DFT results

AgRhBa2N (space group P4/mmm, no. 123) was studied in optB88-vdW, where its second-order elastic constant C33 equals 229.0 GPa, its second-order elastic constant C44 equals 18.38 GPa, its Poisson's ratio (Hill) equals 0.289, its longitudinal sound velocity vl (polycrystalline) equals 3.912 km/s, its polycrystalline transverse sound velocity equals 2.130 km/s and its Debye temperature derived from elastic moduli equals 238.3 K.
The (100) surface plane of ZnNiRhTa (space group I-4m2, no. 119) (7.7 Å film) was studied in WC, where its electronic density of states near the Fermi level (within about 0.2 eV) equals 0.651 states/eV per atom.
Within HLE17, the (110) surface plane of IrTa4 (space group I4/m, no. 87) (10.1 Å film) is found to have an electronic density of states near the Fermi level (within about 0.2 eV) of 1.192 states/eV per atom.
Within HISS+SOC, the (010) surface plane of Al2GaSb3 (space group Cc, no. 9) (19.5 Å film) is found to have a VBM depth below vacuum of 5.16 eV.